Computed values

Task: estimate the MACE-MPA-0 (machine-learned potential) result for BaLaKS3 in No. 63.
Answer: lowest optical phonon at the zone centre (negative if imaginary) 40.98 cm⁻¹

Task: estimate the DFT-PBEsol result for Rb2KNF6 in No. 225.
Answer: lowest optical phonon at the zone centre (negative if imaginary) 39.24 cm⁻¹, mean electronic relative permittivity 2.737, long-wavelength refractive index (mean over directions) 1.654 and birefringence (extraordinary less ordinary index) 0.000

Q: What does HSE06+D3(BJ) give for C7H10NO5P in No. 2 (under 2 GPa)?
A: The lowest optical phonon at the zone centre (negative if imaginary) is 62.48 cm⁻¹.

Q: What does CHGNet 0.3.0 (machine-learned potential) give for a freestanding sheet of ZrSiTe (+1% uniaxial strain along the shortest lattice vector)?
A: The lowest optical phonon at the zone centre (negative if imaginary) is 33.42 cm⁻¹.

Q: What does MACE-MPA-0 (machine-learned potential) give for NaLi2YP2 in No. 164?
A: The lowest optical phonon at the zone centre (negative if imaginary) is 134.2 cm⁻¹.

Q: What does MACE-MPA-0 (machine-learned potential) give for Ti6Zn2C in No. 225?
A: The lowest optical phonon at the zone centre (negative if imaginary) is 86.41 cm⁻¹.

Q: What does rVV10 give for triclinic tetrathiafulvalene (C6H4S4)?
A: The lowest optical phonon at the zone centre (negative if imaginary) is 23.87 cm⁻¹.

Q: What does EAM (force field) give for Pt4Cu3Al in I4/mmm (remark: doubtful: it relaxed to a cell whose proportions differ from the given one's by over 8%)?
A: The lowest optical phonon at the zone centre (negative if imaginary) is 75.83 cm⁻¹.

Q: What does DFT-PBEsol give for V8W in No. 139?
A: The lowest optical phonon at the zone centre (negative if imaginary) is 130.1 cm⁻¹.

Q: What does PBEsol+D3(BJ) give for Ca2ZnO3 in No. 164?
A: The lowest optical phonon at the zone centre (negative if imaginary) is 120.4 cm⁻¹.

Q: What does rigid-ion Morse (force field) give for Mg4ScAlO7 in No. 194?
A: The lowest optical phonon at the zone centre (negative if imaginary) is 33.06 cm⁻¹.

Task: estimate the PET-OMat-S (machine-learned potential) result for Y2Cu2O5 in No. 84.
Answer: lowest optical phonon at the zone centre (negative if imaginary) 96.59 cm⁻¹